We ran r²SCAN on Hg5O4Br2 [No. 72] and found that its bulk modulus is 53 GPa.
When schafarzikite-type NiSb2O4 is calculated with r²SCAN, the bulk modulus is 66 GPa.
We ran r²SCAN on Rh4Zn3Ge [No. 123] and found that its bulk modulus is 205 GPa.
We ran GGA-PBEsol on L12 NbRu3 [Pm-3m] and found that its bulk modulus is 296 GPa.
When CaSeO3 [P21/c] is calculated with r²SCAN, the bulk modulus is 62 GPa.
We ran r²SCAN on GaV3O9 [No. 15] and found that its bulk modulus is 44 GPa.
We ran r²SCAN on Cu2InAlO4 [No. 164] and found that its bulk modulus is 158 GPa.
We ran r²SCAN on Y3RhO6 [R-3] and found that its bulk modulus is 153 GPa.
When CdFeO4 [No. 13] is calculated with r²SCAN, the bulk modulus is 125 GPa.
When Al4As2O9 [No. 55] is calculated with r²SCAN, the bulk modulus is 123 GPa.
When Cu2CdSiSe4 [Pmn21] is calculated with r²SCAN, the bulk modulus is 66 GPa.
We ran r²SCAN on MgIr2Si2 [No. 139] and found that its bulk modulus is 179 GPa.
We ran r²SCAN on NaZn2GaSe4 [No. 121] and found that its bulk modulus is 51 GPa.
We ran r²SCAN on CoNiSi [No. 62] and found that its bulk modulus is 210 GPa.
We ran r²SCAN on Mg2NiZn3 [No. 166] and found that its bulk modulus is 93 GPa.
When CuGaGeS4 [No. 82] is calculated with r²SCAN, the bulk modulus is 52 GPa.
When PtVO4 [No. 65] is calculated with r2SCAN+U, the bulk modulus is 265 GPa.
When Sc4C2As [No. 63] is calculated with r²SCAN, the bulk modulus is 122 GPa.
When CaRu2P2 [No. 139] is calculated with r2SCAN+rVV10, the bulk modulus is 117 GPa.
When Ho4GaGe3 [No. 25] is calculated with r²SCAN, the bulk modulus is 87 GPa.
When CaNd3O4Se2Br [No. 38] is calculated with r2SCAN+rVV10, the bulk modulus is 71 GPa.
We ran r2SCAN+U on TiV2O4 [No. 74] and found that its bulk modulus is 126 GPa.
We ran r²SCAN on KCu(CO3)F [No. 26] and found that its bulk modulus is 60 GPa.
When NaSb [No. 14] is calculated with r²SCAN, the bulk modulus is 22 GPa.
When CoZnGa2 [P42/mnm] is calculated with r²SCAN, the bulk modulus is 114 GPa.
When NdSeF [P4/nmm] is calculated with r²SCAN, the bulk modulus is 95 GPa.
We ran r2SCAN+rVV10 on CdZn2Se3 [Cc] and found that its bulk modulus is 63 GPa.
We ran r²SCAN on BaRhCd [C2/m] and found that its bulk modulus is 33 GPa.
When Mg4HgS5 [R3m] is calculated with r²SCAN, the bulk modulus is 59 GPa.
We ran r2SCAN+rVV10 on Zr3IrN [Cmcm] and found that its bulk modulus is 188 GPa.
When Sc2Co [No. 140] is calculated with r²SCAN, the bulk modulus is 75 GPa.
We ran r2SCAN+U on BaNiO2 [No. 63] and found that its bulk modulus is 85 GPa.